Simulation summary

1. ordered Hf<sub>0.5</sub>Zr<sub>0.5</sub>B<sub>2</sub> [#191]: HISS+SOC theoretical E<sub>g</sub> 0.00 eV
2. TaZrSi, thin film exposing the (001) face, thickness ≈ 7 Å, indices referred to the ordered cell, Ti substituted for the outermost Zr: HSE03+SOC theoretical E<sub>g</sub> 0.00 eV